Calculated properties

When Sn2GeSi (space group R3m) (-3% biaxial strain in the (0001) plane) is calculated with r2SCAN, the V/N is 26.6 Å^3/atom.
We ran PET-OMat-S (machine-learned potential) on TiFeCuIn (space group F4̄3m) (remark: not the ground state) and found that its V/N is 15.1 Å^3/atom.
When ZnSb₂S (space group R3m) is calculated with optB88-vdW, the V/N is 28.2 Å^3/atom.
We ran r2SCAN on Ni₂PdSn (space group P4/mmm) and found that its V/N is 13.8 Å^3/atom.
When RuTaCN (space group Amm2) is calculated with HISS, the V/N is 10.3 Å^3/atom.
We ran PBEsol on Ti4C2PSe (space group P-6m2) and found that its V/N is 12.6 Å^3/atom.
When BaPdAlSi₂ (space group I4̄m2) is calculated with BEEF-vdW, the V/N is 20.4 Å^3/atom.
When Ta4Mo3 (space group I4/mmm) is calculated with MS-PBEl, the V/N is 16.6 Å^3/atom.
We ran PET-MAD-S 1.6 (machine-learned potential) on ZrTiGeSi₃ (space group C2) and found that its V/N is 15.8 Å^3/atom.
When MgZnO₂ (space group P6̄m2) is calculated with PET-MAD-S 1.6 (machine-learned potential), the V/N is 11.1 Å^3/atom.
We ran SevenNet-0 (machine-learned potential) on Mn3HgS2Se2 (space group R3m) (remark: not the ground state) and found that its V/N is 25.5 Å^3/atom.
We ran HSE06 on RbGeH₂ (space group C2) and found that its V/N is 25.5 Å^3/atom.
We ran HISS on LiMgCuSn (space group F4̄3m) and found that its V/N is 16.7 Å^3/atom.
We ran HSE06 on In₃GaS₂Se₄ (space group P1) and found that its V/N is 28.2 Å^3/atom.
When RbK3Na2As2 (space group P3m1) (-1% uniaxial strain along [11-20]) is calculated with PBEsol, the V/N is 32.5 Å^3/atom.
We ran PBEsol on SrIrRhS₆ (space group P312) and found that its V/N is 19.8 Å^3/atom.
When CuGa₂PSe₂ (space group I4̄m2) is calculated with r2SCAN, the V/N is 21.3 Å^3/atom.
When GeNb₂SiSb₂ (space group P4̄m2) is calculated with r2SCAN, the V/N is 18.7 Å^3/atom.
When Ga3AlNAs3 (space group Amm2) is calculated with PBEsol, the V/N is 19.6 Å^3/atom.
We ran WC on Ba₂SrS₃ (space group Immm) and found that its V/N is 30.4 Å^3/atom.
When SrPdTe (space group F4̄3m) is calculated with PBEsol, the V/N is 26.1 Å^3/atom.
We ran PET-OMat-S (machine-learned potential) on TiTaHfAl₅ (space group P4/mmm) and found that its V/N is 16.9 Å^3/atom.
When LuSc₃Hf₂C₄ (space group C2) is calculated with r2SCAN, the V/N is 15.7 Å^3/atom.
We ran r2SCAN on CsRbAu₂ (space group P4/mmm) and found that its V/N is 36.7 Å^3/atom.
When Na₂LiNbS₄ (space group P4̄2m) is calculated with r2SCAN, the V/N is 36.1 Å^3/atom.
When Au₂HgSiTe₄ (space group I4̄2m) is calculated with PET-OMat-S (machine-learned potential), the V/N is 32.0 Å^3/atom.
We ran LDA on Mg2NiCu (space group Fm-3m) and found that its V/N is 13.8 Å^3/atom.
When InAlSb₂ (space group P4̄m2) is calculated with MS0, the V/N is 32.2 Å^3/atom.
When Na₂MgSnSe₄ (space group I4̄) is calculated with PET-OMAD-S (machine-learned potential) (remark: doubtful: it relaxed to a cell whose proportions differ from the given one's by over 8%), the V/N is 28.6 Å^3/atom.
When In₃AlN₄ (space group Pm) is calculated with r2SCAN, the V/N is 14.2 Å^3/atom.
We ran HISS on Pt₆AuSb (space group Fm3̄m) and found that its V/N is 15.9 Å^3/atom.
When ScGaAlN3 (space group I4mm) is calculated with LDA, the V/N is 9.5 Å^3/atom.